Calculated properties

## AgScSnTe3 (Cmcm)
r2SCAN+rVV10 results
electron mass parallel to the b-axis: 0.30 m₀
electron effective mass m<sub>e</sub>* along the a direction: 0.36 m₀
m<sub>e</sub>* along c: 0.37 m₀